Simulation summary

α-cristobalite SiO2(101) with 4.9 single silanols per nm², band of the bend of OH bonded to Hf and Ti (one mode per cell) at the reacting site after the step Hf-O-H* + TiCl4 → Hf-O-TiCl3* + HCl (earlier: HfCl4 binds at O-H and loses Cl as HCl, then H2O replaces the grafted group's Cl with OH, releasing HCl (three times)), 1.6 nm² cell
functional: GGA-PBEsol
remark: not checked against measurements; the product may have lower forms
I_IR per cell (E ⊥ surface): 180 km/mol